Calculated properties

Formula; System; Theory; Remark; Transition level above valence band of amorphous InGaZnO4 (-1/-2) [eV]
Zn on Si's site near the interface of amorphous SiO2 on amorphous InGaZnO4; 0.8 Å into the amorphous SiO2 from interface 2, at a site bonded to 4 O; HISS; "one site in one model; a metastable level in HSE06; includes a wider rearrangement of the stack; not converged with the cell's size; the same calculation in HSE06 missed its lab check"; 2.19